crystal	theory	remark	result
Nb$_{4}$AlC$_{3}$(0001)/rhombohedral LaAlO$_{3}$(0001) junction	r²SCAN+rVV10	-	smallest cross-interface atomic separation 1.77 Å; interfacial dipole shift 0.77 eV
Fm-3m RbH(100) on Fm-3m K2Te(111)	r²SCAN+rVV10	-	interfacial work of separation 0.21 J/m2; smallest cross-interface atomic separation 2.81 Å; interfacial dipole shift -0.37 eV
TaS$_{2}$ contact to single-layer GaSe	r²SCAN+rVV10	-	energy per unit area to separate the interface into unrelaxed slabs 0.257 J/m2; out-of-plane spacing between the 2D layer and the electrode 3.368 Å; contact work function 6.132 eV; vacuum level with the sheet relative to that without it -0.387 eV
La$_{2}$Hf$_{2}$O$_{7}$(110)/Ir(110) junction	r²SCAN+rVV10	an idealized interface; this method failed its lab check	clamped-ion inverse interface capacitance 3.5 m²/F; additional equivalent oxide thickness (EOT) with clamped ions 1.2 Å
TiS$_{2}$ contact to single-layer GeS	r²SCAN+rVV10	-	energy per unit area to separate the interface into unrelaxed slabs 0.323 J/m2; out-of-plane spacing between the 2D layer and the electrode 3.069 Å; contact work function 5.914 eV; vacuum level with the sheet relative to that without it -0.567 eV
ZrN(100) contact to single-layer ZrS$_{2}$	r²SCAN+rVV10	-	energy per unit area to separate the interface into unrelaxed slabs 1.957 J/m2; out-of-plane spacing between the 2D layer and the electrode 2.648 Å; contact work function 2.166 eV; vacuum level with the sheet relative to that without it 3.034 eV
I-42d ZnGeAs2(100) on P-4m2 AlInAs2(001) [zincblende (100)], fit 3	r²SCAN+rVV10 with HSE06 band edges	not checked against measurements	VBO (ZnGeAs$_{2}$ relative to AlInAs$_{2}$) 0.36 eV; CBO (ZnGeAs$_{2}$ relative to AlInAs$_{2}$) -0.01 eV
Os(0001) coating on Y$_{2}$SiO$_{5}$($\bar{1}$11)	r²SCAN+rVV10 with HSE06 band edges	-	electron Schottky barrier 3.38 eV
crystalline WC on amorphous HfSiO4 with 2 O/nm² between them	r2SCAN meta-GGA	a learned potential made the glass; this method failed its lab check	effective gate work function φ$_{m}$,eff 4.929 eV
vertical PtTe$_{2}$/MoSe$_{2}$ heterostructure of monolayers	r²SCAN+rVV10 with HSE06 band edges	this method failed a lab check: barrier for holes	VBO (MoSe$_{2}$ relative to PtTe$_{2}$) -0.990 eV
YRh on CdZnTe$_{2}$(001)	r²SCAN with HSE06 band edges	this method failed its lab check	electron Schottky barrier 0.30 eV; hole Schottky barrier 1.18 eV
amorphous Ca0.6Si0.4O1.4 on Si	r²SCAN with hybrid band edges	a learned potential made the glass; this method failed its lab check	conduction-edge offset (Ca$_{0.6}$Si$_{0.4}$O$_{1.4}$ relative to Si) 1.886 eV; valence-edge offset (hole barrier) 3.772 eV
Zr(0001)/V$_{2}$MoO$_{8}$(010) junction	r²SCAN+rVV10	-	smallest cross-interface atomic separation 2.11 Å; interfacial dipole shift -2.27 eV
Be on α-Ga$_{2}$O$_{3}$(11$\bar{2}$0)	r²SCAN with HSE06 band edges	this method failed its lab check	electron Schottky barrier -0.30 eV; hole Schottky barrier 4.93 eV
Y$_{2}$In on Ge(111)	r²SCAN with HSE06 band edges	this method failed its lab check	electron Schottky barrier 0.41 eV; hole Schottky barrier 0.25 eV
SnO$_{2}$(110) deposited on RbIO$_{3}$(11$\bar{2}$0)	r²SCAN+rVV10 with HSE06 band edges	-	VBO (SnO$_{2}$ relative to RbIO$_{3}$) -1.48 eV; CBO (SnO$_{2}$ relative to RbIO$_{3}$) -2.21 eV
Ta$_{2}$C(0001)/NbAs(101) junction	r²SCAN+rVV10	-	interfacial work of separation 4.16 J/m2; smallest cross-interface atomic separation 2.46 Å; work function of Ta$_{2}$C minus that of NbAs 0.59 eV
CuPd(110) coating on β-gallia-type Al$_{2}$O$_{3}$(100)	r²SCAN+rVV10	-	vertical distance across the interface 2.40 Å
LaIr$_{5}$ on Si(110)	r2SCAN meta-GGA	-	interface energy -1.68 J/m2
ZnSiAs$_{2}$(110)/CuGaSe$_{2}$(110) junction	r²SCAN+rVV10	-	interfacial work of separation 1.45 J/m2; min. cross-interface atomic distance 2.35 Å; potential step due to the interface dipole 0.05 eV
Ta$_{2}$N(10$\bar{1}$0)/Ca$_{2}$Ga$_{2}$O$_{5}$(010) stack	r²SCAN+rVV10 with HSE06 band edges	this method failed a lab check: a barrier's change between two metals on one substrate	electron Schottky barrier 0.35 eV; hole Schottky barrier 3.65 eV
4H-SiC with an a-B$_{0.8}$Mg$_{0.2}$O$_{1.4}$ overlayer	dielectric-dependent PBE0	a learned potential made the glass	computed dielectric film band gap (E$_{g}$) 8.943 eV
Ru(0001) contact to single-layer SnO	r²SCAN+rVV10 with HSE06 band edges	this method failed a lab check: a barrier's change between two contacts, against spectra	electron Schottky barrier 1.696 eV; hole Schottky barrier 2.292 eV
ErSi on Si(001), with segregated Ag	r2SCAN meta-GGA	-	interface energy 0.97 J/m2